Simulation summary

r2SCAN meta-GGA gives MgZn<sub>4</sub>Te<sub>5</sub> (space group I-4) a bulk modulus of 47 GPa. r2SCAN meta-GGA gives a (01-18)-oriented Ti<sub>3</sub>Ru<sub>4</sub>Si surface (space group R-3m) a surface energy of 2.75 J/m2. r2SCAN meta-GGA gives NiVTe<sub>2</sub> (space group Pmna) a shear modulus of 13 GPa and a Young's modulus of 33 GPa. r2SCAN+U gives HfWO<sub>4</sub> (space group I4<sub>1</sub>/amd) (remark: without scattering by spins) a lattice thermal conductivity along a at 300 K by the Boltzmann equation in r2SCAN+U of 15.22 W/(m K), a lattice thermal conductivity along b at 300 K by the Boltzmann equation in r2SCAN+U of 15.22 W/(m K), a lattice thermal conductivity along c at 300 K by the Boltzmann equation in r2SCAN+U of 14.63 W/(m K), a lattice thermal conductivity in its best direction at 300 K by the Boltzmann equation in r2SCAN+U of 15.22 W/(m K) and a mean lattice thermal conductivity with one isotope of each element at 300 K by the Boltzmann equation in r2SCAN+U of 15.08 W/(m K). r2SCAN meta-GGA gives Cs<sub>2</sub>Rb<sub>4</sub>O (space group I4/mmm) a density of 1.94 g/cm³, an energy above competing phases of 52 meV/atom, a cohesive energy of 1.47 eV/atom and a states at Fermi level of 0.55 per eV per atom. r2SCAN, of the electrons alone, at long wavelengths predicts that LuP₃O₉ (space group Cc, monoclinic) has a birefringence of 0.022 and a refractive index of 1.572. r2SCAN meta-GGA predicts that Ba<sub>2</sub>Zn<sub>3</sub>As<sub>2</sub>O<sub>2</sub> (space group I4/mmm) has a density of 6.27 g/cm³, an energy above competing phases of 6 meV/atom and a cohesive energy of 3.68 eV/atom. Eliashberg theory (on r2SCAN's linear response, with PBEsol's spin-orbit correction) gives SrLa2Te3 (space group P-3m1) a Sommerfeld coefficient γ in r2SCAN, with any correction for spin-orbit coupling of 8.82 mJ/(mol K²), a superconducting temperature by anisotropic Eliashberg theory in r2SCAN, with any correction for spin-orbit coupling of 0.0 K, an electron-phonon coupling λ of 0.33, a superconducting temperature by isotropic Eliashberg theory of 0.0 K, a product of λ and the phonons' mean square energy in r2SCAN, with any correction for spin-orbit coupling of 38 meV² and a logarithmic mean energy of the phonons that couple in r2SCAN, with any correction for spin-orbit coupling of 9.3 meV.